DFT results

- ordered GeZr₀.₅Ti₀.₅O₃ (R3m, #160): r2SCAN calculated widest gap near the Fermi level 2.578 eV, calculated gap between filled and empty levels 2.578 eV